According to HSE06, Mn on Ga's site next to Sn on Ga's site in wurtzite GaN (P63mc) (in its lowest form at each charge) (remark: the pair may not be bound; not checked against measurements) has a formation enthalpy change ΔHf of the defect (q = +2, EF = E_VBM) at -1.5% hydrostatic volumetric strain of 132 meV, a formation enthalpy change ΔHf of the defect (q = +2, EF = E_VBM) at +1.5% hydrostatic volumetric strain of -129 meV, a strain-induced shift in formation energy under -2% in-plane biaxial strain on (001), q = +2, EF = E_VBM of 379 meV, a strain-induced shift in formation energy under +2% in-plane biaxial strain on (001), q = +2, EF = E_VBM of -181 meV, a formation energy at -1% strain under [100] uniaxial stress relative to the unstrained crystal, charge state +2, energetically most favourable orientation, Fermi level at the valence band maximum of 121 meV and a formation energy at +1% strain under [100] uniaxial stress relative to the unstrained crystal, charge state +2, energetically most favourable orientation, Fermi level at the valence band maximum of -35 meV.